Simulation summary

## V2Mg3O8 (Cmce, orthorhombic)
r2SCAN results
modulus of rigidity (G): 71 GPa
modulus of elasticity in tension: 177 GPa